Computed values

* tetragonal NiSmSb2 in P4/nmm: DFT-r2SCAN mass per unit volume 8.16 g/cc, energy above the convex hull of competing phases 48 meV/atom, Fermi-level density of states 0.57 per eV per atom
* Mg3CdSe4 in P-43m: DFT-r2SCAN mass per unit volume 3.87 g/cc, energy above the convex hull of competing phases 5 meV/atom, energy of cohesion 3.33 eV/atom